First-principles data

MgScHfTiO6 [R3] | HSE06 | computed band gap: 2.65 eV
Mn₄CN [I-4m2] | r2SCAN+rVV10 (remark: not an altermagnet) | transport spin polarization for the optimal current direction: 0.00 %
BaZnO [P4/nmm] | r²SCAN | atomic volume: 19.2 Å3/atom
YRhTiO5 [Cmc21] | r²SCAN | enthalpy of formation: -2.63 eV per atom
Ta₂₆Ge [Im-3m], no spin | r²SCAN | enthalpy of formation: -0.01 eV per atom
ZnFeAuSe₃ [P222] | r2SCAN+rVV10 | atomic volume: 22.8 Å3/atom
orthorhombic perovskite neodymium cobaltite | r2SCAN+U | theoretical density: 7.74 g/cm3; vs measured: density = 7.738 g/cm³ (perovskite, from unit-cell volume)
NaBaBO3 [C2/m] | r²SCAN | shear modulus: 30 GPa | Young's modulus: 78 GPa
Li₁₀MnFe₆(AsO₄)(PO₄)₇ [P1] | r2SCAN+U | shear modulus: 43 GPa | Young's modulus: 111 GPa
Tl₃SrBiTe₄ [Cm], (001) facet | r2SCAN+rVV10 (remark: may be polar) | surface energy per unit area: 0.25 J/m^2
GdIn₂O₄ [P-3m1] | r²SCAN (remark: the magnetic order is undecided) | net magnetization: 0.00 Bohr magnetons per atom
GeReS₃ [P2₁/c] | HSE06 | computed band gap: 1.09 eV
CuMg₄V₂O₁₀ [C2/m] | HSE06 | computed smallest direct band-gap energy Eg,dir: 1.80 eV | theoretical density: 3.93 g/cm3 | energy above the convex hull of competing phases: 102 meV atom⁻¹
MnCu₄C₂S₂ [P1] | r2SCAN+rVV10 | atomic volume: 14.3 Å3/atom
BiSnF₅ [Cc] | r2SCAN+rVV10 | enthalpy of formation: -2.53 eV per atom
TiMnCo₄Ge₂ [Amm2] | r²SCAN | enthalpy of formation: -0.31 eV per atom